Simulation summary

monoclinic KTi3F9 in C2 | r2SCAN+U | computed energy gap: 0.0 eV
orthorhombic CaRhIn4 in Pmma | r²SCAN | single-crystal elastic constant C11: 118 GPa | single-crystal elastic constant C12: 47.3 GPa | single-crystal elastic constant C13: 42.2 GPa | single-crystal elastic constant C22: 102 GPa | single-crystal elastic constant C23: 53.1 GPa | single-crystal elastic constant C33: 108 GPa